DFT results

When Ba2Ni in #166 is calculated with r2SCAN+rVV10, the V/N is 41.4 Å3/atom.
When TaMnIr2 in I-4m2 is calculated with PET-OMat-S (machine-learned potential) (remark: not the ground state), the minimum optical phonon frequency ω_min at the Γ point (imaginary modes negative) is 103.5 cm⁻¹.
We ran HISS on Ge2STe3 in Cm (+1.6% biaxial strain in the (001) plane) (remark: doubtful: a label or description may not fit the structure that was computed) and found that its calculated energy gap is 1.02 eV.
We ran HSE06 hybrid DFT on ScTa3Zr2 in P-62m (remark: without LO-TO splitting) and found that its highest-frequency Γ mode without LO–TO splitting is 253 cm⁻¹.
When ScZrRuRh in #216 is calculated with mBEEF, the V/N is 16.9 Å3/atom.
When V3ZrS5Te3 in #156 (keeping the Hf3ZrS5Te3 lattice) is calculated with DFT-LDA, the DOS within ~0.4 eV of EF is 0.774 states/eV per atom, the spin polarization near the Fermi level is 71.63 % and the largest local magnetic moment (spin contribution) is 1.316 Bohr magnetons.
When SnSi2Ge3 in I-4m2 is calculated with GFN1-xTB (tight binding), the elastic constant C44 is 35.72 GPa, the Poisson's ratio (Voigt–Reuss–Hill average) is 0.311, the Vickers hardness HV from an empirical formula is 4.761 GPa, the longitudinal acoustic velocity (polycrystalline average) is 5.099 km/s, the vt (polycrystal) is 2.668 km/s and the ΘD (elastic) is 305.8 K.
We ran optB88-vdW on Ba2BO3Br in P321 and found that its highest Γ-point phonon frequency of the simulation cell is 1214 cm⁻¹.
When Gd3ScC in Pm-3m (on the lattice of Gd3ScO) is calculated with HSE06 hybrid DFT, the DOS within ~0.2 eV of EF is 0.747 states/eV per atom, the spin polarization near the Fermi level is 41.36 % and the largest local magnetic moment (spin contribution) is 7.164 Bohr magnetons.
We ran DFT-LDA on TaCo2B2 in #139 (-2.25% biaxial strain parallel to (110), zero out-of-plane strain) and found that its DOS within ~0.2 eV of EF is 0.546 states/eV per atom.
When Ta3Ru4Cu in #47 (uniaxial [001] strain of +4.5%, laterally clamped) is calculated with DFT (PBEsol) (remark: without LO-TO splitting), the highest-frequency Γ mode without LO–TO splitting is 219 cm⁻¹.
We ran DFT (PBEsol) on In4BP5 in #119 and found that its bulk modulus B0 is 76 GPa.
When Ce3AlN in Pm-3m is calculated with HISS, the magnetization M is 0.64 μB per atom.
When Ir2In3 in #164 is calculated with BEEF-vdW, the bulk modulus B0 is 122 GPa.
We ran r2SCAN+D4 on BaCa3SbTe2Cl in Immm (remark: doubtful: it includes the strain energy of another functional's geometry) and found that its mixing energy relative to Ba4SbTe2Cl and Ca4SbTe2Cl in the I4/mmm structure is 35.53 meV per atom.
We ran HSE06 hybrid DFT on InGa2AsBi2 in #119 (keeping the InGa2AsSb2 lattice) and found that its DOS within ~0.2 eV of EF is 0.013 states/eV per atom.